Computed values

## the gas-phase reaction AlH2(vinyl) → AlH + C2H4
transition-state theory on r2SCAN-D4//ωB97M-V results
remark: not checked against measurements
log10 k∞ (s⁻¹) at 200 °C: -15.0
log10 k∞ (s⁻¹) at 300 °C: -10.1
log10 k∞ (s⁻¹) at 400 °C: -6.6

## gaseous TeF, name: tellurium monofluoride
ωB97M-V//ωB97X-D3(BJ) results
remark: not checked against measurements
vertical ionisation energy (VIE): 9.24 eV
adiabatic IE: 9.19 eV
vertical electron affinity: 2.00 eV
vertical electron detachment energy of the anion: 2.17 eV

## CH₃NC(CH₂)NCH₃/Ru(101̄1) adsorption system
rev-vdW-DF2 results
nearest-neighbour C_ads–Ru_surf distance: 2.13 Å
nearest-neighbour N_ads–Ru_surf distance: 2.04 Å
length of the C–C bond in the adsorbed state: 1.44 Å
length of the longest C-N bond within the adsorbed species: 1.48 Å

## Si(100)-(2×1):H with one H per dimer atom, etch step F2(g) → F (on a further Si) + F (on a further Si), with the surface's Si-Si parted (the first reaction of F2 near the C-Si dimer bond of (*Si)2(*SiH)CH; C in place of the reacting Si atom), 1.18 nm² slab model
r2SCAN+rVV10 results
μ⊥(products adsorbed) − μ⊥(initial surface) per cell, positive toward the vacuum: -0.22 e Å

## C (Fd-3m), in tension along [221], other stresses relaxed
r2SCAN results
true tensile stress at 1% strain: 11.7 GPa
true tensile stress at 2.5% strain: 28.0 GPa
true tensile stress at 5% strain: 51.2 GPa
true tensile stress at 7.5% strain: 69.6 GPa
true tensile stress at 10% strain: 83.0 GPa
true tensile stress at 12.5% strain: 91.0 GPa

## Ti5Si3 (P63/mcm), Al on Ti's site, the lowest of the inequivalent sites
PBEsol on r2SCAN geometries results
remark: not checked against measurements
solution energy of Al relative to bulk Al and bulk Ti: 1.19 eV

## Pca2₁ Hf₀.₅Zr₀.₅O₂ with 12.5% Ga on cation sites, compensated by vacancies on 3.12% of O sites, (001) film, 0% biaxial strain, one Hf₁₄Zr₁₄Ga₄O₆₂ SQS
r2SCAN+rVV10 results
average dynamical charge of Ga, Born (transverse): 3.44 e
average dynamical charge of Hf, Born (transverse): 5.16 e
average dynamical charge of Zr, Born (transverse): 5.25 e
average dynamical charge of O, Born (transverse): -2.57 e

## [RuF₃(OH)(H₂O)₂] dissolved in water, six-coordinate octahedral, total spin 1
B3LYP-D4/C-PCM with no outer waters results
bond distance d(O–H) for the H with the most positive atomic charge: 0.974 Å
ZPE: 186.6 kJ/mol
coordination number of Ru: 6

## near-interface oxygen vacancy in a-HfO₂/a-InGaZnO₄, at a depth of 0.0 Å in amorphous HfO₂ from interface 1, with 2 Hf, 1 In and 1 Zn nearest neighbors
HSE06 results
remark: one site in one model; this method missed its lab check
isotropic 115In hyperfine parameter at the most spin-polarized atom in charge state +1: 8709.6 MHz

## H-adsorbed Mo(110) (θ = 14.3 H/nm², initially adsorbate-free surface), reaction 1/2 H2(g) → H(surface), A = 0.84 nm² per surface cell
RPBE//r2SCAN+rVV10 results
remark: r2SCAN+rVV10 missed its lab check
ΔEr averaged over coverage from 0 to this value: -0.57 eV
mean energy change of the reaction on going from 10.7 nm⁻² to this coverage: -0.53 eV

## α-cristobalite SiO₂(101) surface with 4.9 single silanols/nm², etch step (*O)3SiBr + HCl(g) → (*O)2SiBrCl + *OH (HCl breaking the Si-O back bond), 1.63 nm² slab model
transition-state theory on r2SCAN+rVV10 results
remark: this method missed its lab check on barriers
log10 of the reaction rate per free site in s⁻¹ from the gas phase at 1 Torr and 25 °C: -23.1
log10 of the reaction rate per free site in s⁻¹ from the gas phase at 1 Torr and 250 °C: -12.4
log10 of the reaction rate per free site in s⁻¹ from the gas phase at 1 Torr and 600 °C: -6.6
log10 of the rate constant in s⁻¹ for passage from the adsorbed state through the TS at 25 °C: -18.4
log10 of the rate constant in s⁻¹ for passage from the adsorbed state through the TS at 250 °C: -5.5
log10 of the rate constant in s⁻¹ for passage from the adsorbed state through the TS at 600 °C: 1.4

## adsorbate-free Ni(111), reaction MoO2Cl2 → MoO2Cl* + Cl* (dissociative adsorption), lateral cell area of 0.83 nm²
r2SCAN+rVV10 results
remark: a more strongly bound state lies off this path
zero-point energy correction to the adsorption energy before reaction: -0.01 eV

## amorphous TiO₂ film surface with an areal OH density of 4.1/nm², reaction MoCl5 → MoCl4* + Cl* at a full inhibitor layer of butylphosphonic acid (bound by BuPO3H2 + OH* → PC4H10O3* + H2O; 3.4 per nm²), slab cell with a surface area of 1.46 nm²
r2SCAN+rVV10 results
remark: an unconfirmed saddle; one patch of a glass that a learned potential made
q_Bader of the reacting Ti atom at the transition state: 2.34 e
q_Bader of the reacting O atom at the transition state: -1.03 e
q_Bader of the reacting Mo atom at the transition state: 2.09 e
q_Bader of the reacting Cl atom at the transition state: -0.38 e

## NiSi(010) (clean surface, Pnma indexing, b = shortest axis), surface Si atom (bonded to 4 Ni and Si, and to C of the adsorbate; 0.1 Å above the adsorbate-free surface's top heavy atom; one of 2 alike) beside intact adsorbed pyridine, adsorbate coverage of 0.89 per nm²
r2SCAN on r2SCAN+rVV10 geometries results
remark: the thin slab distorts; the surface is metastable, as it has a lower form
ground-state q_Bader(Si): 0.72 e
atoms-in-molecules (AIM) charge on Si with the core vacancy present and its charge counted: -0.20 e
highest minus lowest initial-state Si 2p3/2 core-level shift (CLS) among like atoms: 0.30 eV

## perovskite-type BaTiO₃ in which tin replaces 5 of the titanium atoms in 8 formula units, one quasi-random cell, stress-free, space group Amm2, pseudocubic axes a ≤ b ≤ c
PBEsol results
remark: the same calculation in PBEsol on the r2SCAN+rVV10 structure missed its lab check
ε∞,aa: 5.15
electronic dielectric constant ε∞ along b: 5.03
cc component of the high-frequency dielectric tensor ε∞: 5.03

## amorphous HfO₂ surface with an F coverage of 6.7 nm⁻², reaction Hf* + F* + H2(g) → HfH* + HF(g) at a top Hf atom (originally bonded to 5 F and 1 O), A = 1.19 nm² per surface cell
rev-vdW-DF2//r2SCAN+rVV10 results
remark: not checked against measurements; one patch of a glass that a learned potential made; the surface is metastable, as it has a lower form
reaction energy of the ligand's uptake: 2.00 eV

## β-SiC, vanadium substituting for C, q = +3, V displaced from the lattice site on relaxation, similar to a vacancy–interstitial complex, without phonon–carrier scattering
HSE06 (partly with r2SCAN force constants) + T-matrix and Boltzmann transport results
remark: the same calculation in r2SCAN missed its lab check on dopants that give free carriers; the defect's scattering is probably a little low; may not be converged in the phonon mesh
critical defect concentration for a 10% drop in κL at 300 K: 1.9e+18 cm⁻³
critical defect concentration for a 50% drop in κL at 300 K: 3.1e+19 cm⁻³

## non-crystalline Si₃N₄ with surface concentrations [NH₂] = 4.3 nm⁻² and [NH] = 4.3 nm⁻², etch step (*N)3SiF + HF(g) → (*N)2SiF2 + *NH (HF breaking the Si-N back bond), Si site, starting coordination 1 F (1.60 Å) + 3 N (1.73, 1.76, 1.78 Å), rupture of the 1.78 Å bond, lateral cell area 1.16 nm²
r2SCAN+rVV10 results
remark: its edge-sharing tetrahedra may be unusually reactive; one patch of a glass that a learned potential made; one site of one small amorphous model; the surface is metastable, as it has a lower form
μ⊥(products adsorbed) − μ⊥(initial surface) per cell, positive toward the vacuum: -0.06 e Å

## clean TiN(100) surface, tetrakis(dimethylamido)zirconium adsorbed on a full inhibitor layer of bis(dimethylamino)dimethylsilane (bound by SiMe2(NMe2)2 → SiC4H12N* + C2H6N*; 1.1 per nm²), less one molecule per cell,, slab cell with a surface area of 1.78 nm²
transition-state theory on rev-vdW-DF2//r2SCAN+rVV10 results
remark: not checked against measurements; its electronic state is in doubt; with estimated vibrations
kB T² d ln k_des/dT for molecular desorption at 250 °C: 2.74 eV
base-10 logarithm of the rate constant for desorption of the intact molecule in s⁻¹ at 150 °C: -8.0
base-10 logarithm of the rate constant for desorption of the intact molecule in s⁻¹ at 250 °C: -1.8
base-10 logarithm of the rate constant for desorption of the intact molecule in s⁻¹ at 350 °C: 2.4

## M-phase (P21/c) ZrO₂ (010) film with 6 layers of metal ions and vacuum on both sides, under +3% biaxial strain, clean surfaces
one-shot HSE06 on r2SCAN+rVV10 orbitals and geometries results
remark: not checked against measurements; the k-mesh can miss a band edge
ionization energy averaged over both surfaces: 8.58 eV
electron affinity referenced to the mean vacuum level of the two surfaces: 3.42 eV
calculated VBM–CBM gap (counting any surface states): 5.16 eV

## 5-layer MoS₂ with AbA BcB AbA BaB AbA stacking, stacking listed bottom to top, anions in uppercase
r2SCAN+rVV10 results
fixed lattice constant (a = a_monolayer): 3.171 Å

## gas-phase dissociative ionization e⁻ + Ta(allyl)Cl4 → Ta(allyl)Cl3⁺ + Cl + 2 e⁻
B2GP-PLYP-D3(BJ)//ωB97X-D3(BJ) results
remark: not checked against measurements
thermodynamic energy threshold E_thr at 0 K: 10.32 eV

## the gas-phase reaction MoO2Cl2 → MoO2Cl + Cl
a collision-limit estimate on ωB97M-V//PBE0-D3(BJ) with Lindemann falloff results
remark: not checked against measurements
log10 of the upper limit to the rate constant in s⁻¹ at 300 °C in 100 Pa of N₂: -20.4

## excess hydrogen atom in a-Ru₅₀Ta₅₀, in one cell, at the highest saddle of the easiest endless path, with nearby atoms Ru 1.74, Ta 1.88, Ta 1.90 Å away, without zero-point energy
RPBE on rescaled r2SCAN geometries results
remark: the same calculation in r2SCAN missed its lab check on diffusion barriers; for H in metallic glasses such barriers are mostly above the measured ones; a learned potential made the glass
activation energy of permeability (per atom, from H₂ gas): 0.27 eV
diffusion activation energy: 0.54 eV

## reaction MoI4* + Si* → MoI3* + SiI* on Si-terminated hexagonal MoSi2(10-11)
r2SCAN+rVV10//rev-vdW-DF2 results
remark: this method puts whole depositions too far uphill; the surface itself rearranges
ΔrE for separately adsorbed species: -0.21 eV

## near-interface oxygen vacancy in a-Al₂O₃/a-InGa₃Zn₂O₈, with the Fermi level at the a-InGa₃Zn₂O₈ VBM and O₂ molecules as reference state, 1.9 Å into a-Al₂O₃ from interface 1, bonds to 2 aluminum and 1 gallium
HISS results
remark: one site in one model; not checked against measurements
defect formation energy in charge state +1: 1.83 eV
defect formation energy in charge state 0: 5.48 eV

## gas-phase reaction Rh(thd)3 + H2 → RhH(thd)2 + Hthd, thd: 2,2,6,6-tetramethyl-3,5-heptanedionato
PBE0-D3(BJ) results
imaginary frequency of the transition state (absolute value): 361 1/cm
R(H-H) at the transition state, bond breaking: 0.761 Å
breaking Rh-O bond length in the transition state: 2.788 Å
length of the incipient O-H bond at the first-order saddle point: 1.876 Å
length of the incipient Rh-H bond at the first-order saddle point: 2.193 Å

## hydroxylated bixbyite In₂O₃(111) (3.4 bridging OH nm⁻²) after exchange of 0.6 OH nm⁻² for Cl, reaction OH(surface) + 1/2 Cl2(g) → Cl(surface) + 1/2 O2(g) + 1/2 H2(g), A = 1.78 nm² per surface cell
RPBE//r2SCAN+rVV10 results
remark: not checked against measurements
ΔEr averaged over coverage from 0 to this value: 0.58 eV

## the gas-phase reaction Si(CH3)3(N(CH3)2) + Si(CH3)(OSiH3)3 → Si(CH3)4 + Si(OSiH3)3(N(CH3)2), second reactant: a molecular model of a methyl; surface modeled: a low-k organosilicate
PW6B95-D3(BJ)//ωB97X-D3(BJ) results
remark: not checked against measurements
enthalpy of the singlet transition state relative to the separated reactants at 298 K: 212.0 kJ/mol

## amorphous-phase InGaZnO₄, H atom (of a hydroxyl; nearest O at 0.994 and 1.64 Å; its O has Zn at 2.00 Å (which has 5 O), Zn at 2.07 Å (4 O), In at 2.16 Å (6 O)) at interstitial H (charge +1; as a hydroxyl; nearest metals Zn at 2.3 Å, Zn at 2.4 Å, Zn at 2.5 Å, In at 2.5 Å and In at 2.7 Å)
r2SCAN results
remark: such values missed their lab check, which had only other elements; a learned potential made the glass
²H quadrupole coupling constant C_Q: 0.200 MHz
η (EFG): 0.03

## bare C54-TiSi2(001), Cl atom (bonded to Si; Cl-Si 2.05 Å; one of 2 alike) of intact adsorbed Si2Cl6, coverage 0.64 per nm²
r2SCAN on r2SCAN+rVV10 geometries results
remark: the thin slab distorts; the surface is metastable, as it has a lower form; partly dissociated, with a bond stretched by over 18%; at best metastable, as a reacted form is lower; a bond of the surface opens; a charge-transfer final state, so the main line may lie higher
atoms-in-molecules (AIM) charge on Cl with the core vacancy present and its charge counted: -0.05 e
screening electrons gained by the adsorbate with the core hole (Bader count, which overstates charge transfer): 0.68

## Mo at the Σ5 (001) twist grain boundary in fcc Rh, one solute atom per 0.72 nm²
RPBE results
remark: the same calculation in r2SCAN missed its lab check
solute binding energy at the most stable site relative to a substitutional site in bulk Rh, negative if bound: -0.15 eV